Within DFT-PBEsol, ordered Zr₀.₂₅Ti₀.₇₅Re₂ [P3m1, No. 156] is found to have an electronic density of states near the Fermi level (within about 0.4 eV) of 1.064 states/eV per atom, a VRH shear modulus G of 72.39 GPa, a Young's modulus E in the Hill approximation of 199.6 GPa, an ω_max(Γ) of the simulation cell of 272.6 1/cm, an energy of mixing ΔE_mix (reference states: ZrRe₂ and TiRe₂, both in space group P63/mmc) of 3.332 meV/atom and a Poisson's ratio ν_H in the Hill approximation of 0.379. A two-dimensional (2D) nanosheet of GeSb₂Se₂Te₂ [R3m, No. 160] (1L) was studied in DFT-PBE (remark: doubtful: it includes the strain energy of another functional's geometry), where its formation energy equals -0.2 eV/atom. Within DFT-PBEsol, ordered SnS₁.₂₅Te₀.₅Se₀.₂₅ [Cm, No. 8] is found to have an avg. distance from Se to its 3 NNs of 2.720 angstrom and an avg. distance from Te to its 3 NNs of 2.901 angstrom. V(Si) (q = 0) (site 2 of 6) in Ni₅Pt₃Si₈ [Cm, No. 8] (supercell of 32 atoms) was studied in DFT-PBE, where its electronic density of states near the Fermi level (within about 0.4 eV) equals 0.308 states/eV per atom. GeO₄Pb(010) surface [Cmmm, No. 65] (10.3 Å thick film) was studied in DFT-PBE, where its conduction band minimum below the vacuum level equals 7.0 eV. Ho₃N₄Y [Pm3̄m, No. 221] was studied in DFT-PBE (remark: doubtful: it includes the strain energy of another functional's geometry), where its energy of mixing ΔE_mix (reference states: HoN and YN, both in space group Fm3̄m) equals 6.751 meV/atom. Within revPBE, AgLi₂Sn(110) surface [Fm3̄m, No. 225] (8.9 Å thick film) is found to have a vacuum work function of 3.4 eV. The (100) surface of MgZn4S5 [I-4] (17.1 Å film) was studied in DFT-PBEsol, where its surface energy equals 1.0 J m-2. PtSi₂Ti(100) surface [Pmn2₁, No. 31] (4.0 Å thick film) was studied in DFT (LDA) (remark: doubtful: it includes the strain energy of another functional's geometry), where its surface energy equals 1.5 J m-2. yttrium orthoniobate [P2₁, No. 4] was studied in DFT-PBEsol, where its bulk modulus B equals 148 GPa. Within DFT-PBE, the (110) surface of B2 GaCo [Pm-3m] (8.2 Å film) is found to have a vacuum work function of 4.8 eV. hcp nickel(0001) surface [P6₃/mmc, No. 194] (22.1 Å thick film) was studied in EAM (force field), where its surface energy equals 1.7 J m-2. In the lab, Ni (Fm-3m) shows a mean surface energy of 1.81 J/m² (solid at melting point). Within DFT-PBEsol, a neutral C vacancy (next to 1 Si and 3 Ti) in TiSiC2 [R3m] (28-atom cell) is found to have an average outward displacement of the defect's nearest neighbors of -0.027 angstrom and a maximum displacement of a host atom from its unrelaxed position of 0.145 angstrom. The (11-20) surface of TlBiSeTe [R3m] (6.6 Å film) was studied in HSE06@PBE, where its computed band gap equals 0.6 eV. ε-AuSn₂(100) surface (3.5 Å thick film) was studied in DFT-r2SCAN, where its surface energy equals 0.5 J m-2. A (001)-oriented surface of karrooite (magnesium dititanate) (5.0 Å thick film) was studied in DFT-PBEsol, where its surface energy equals 1.4 J m-2.